crystal, system, method, remark, shortest distance from the molecule's In to the surface's O [Å], height of the precursor's In above the undisturbed layer's top heavy atom [Å], net Bader charge of the adsorbed molecule [e]
amorphous HfO2 with 6.7×10¹⁴ OH/cm², "trimethylindium adsorbed on a full inhibitor layer of butanethiol (bound by BuSH + OH* → C4H9S* + H2O; 3.3 per nm²), less one molecule per cell,, 1.19 nm² cell", r2SCAN+rVV10, one patch of a glass that a learned potential made, 2.34, 0.2, -0.04